* Ir4B [P2_1/m, No. 11]: DFT-r2SCAN computed energy gap 0.00 eV
* Ir2RuRe [P-6m2, No. 187]: DFT-r2SCAN computed energy gap 0.00 eV
* VTiO4 [C222_1, No. 20]: r2SCAN+U computed energy gap 0.14 eV
* Os3La3O11 [Pn-3, No. 201]: DFT-r2SCAN computed energy gap 0.00 eV
* V3AlS6 [P-1, No. 2]: DFT-r2SCAN computed energy gap 0.00 eV
* Li2CuSiO4 [C2/c]: DFT-HSE06 computed energy gap 4.00 eV
* VSnO3F [Pmn2_1, No. 31]: r2SCAN+rVV10 computed energy gap 0.76 eV
* ZrSnO3 [R-3]: r2SCAN+rVV10 computed energy gap 2.36 eV
* Al4In3TlSe8 [P-1, No. 2]: DFT-HSE06 computed energy gap 0.00 eV
* TiO2 [Pn-3m, No. 224]: DFT-HSE06 computed energy gap 4.36 eV; vs expt.: TiO2 (anatase, I41/amd): band gap 3.18 eV
* CrSe [I4/mmm, No. 139]: DFT-HSE06 computed energy gap 1.06 eV
* BaLaSn2N3 [C2/m]: DFT-r2SCAN computed energy gap 0.29 eV
* YMnAsTe [Pmmn]: r2SCAN+rVV10 computed energy gap 0.41 eV
* NbMg2N3 [Cc, No. 9]: DFT-r2SCAN computed energy gap 1.87 eV
* CaTcB2O6 [R-3, No. 148]: DFT-HSE06 computed energy gap 3.61 eV
* Hf3O4H4 [Pmmn, No. 59]: DFT-HSE06 computed energy gap 3.35 eV
* Ga2SiTe5 [I-42d]: r2SCAN+rVV10 computed energy gap 0.53 eV
* FeMnXeF8 [P2/m, No. 10]: DFT-HSE06 computed energy gap 0.00 eV
* Fe3AsO6 [R3]: r2SCAN+U computed energy gap 1.69 eV
* BiRhCo [P6_3/mmc, No. 194]: r2SCAN+rVV10 computed energy gap 0.00 eV
* Cr2CaTe4 [Fd-3m, No. 227]: DFT-HSE06 computed energy gap 0.90 eV
* BiPt2KFr3Sb3 [P2_1/m, No. 11]: G0W0 with spin-orbit coupling computed energy gap 1.06 eV
* Ti3ScN5 [P3m1, No. 156]: DFT-r2SCAN computed energy gap 0.00 eV
* Ni4Pd [I4/mmm]: r2SCAN+rVV10 computed energy gap 0.00 eV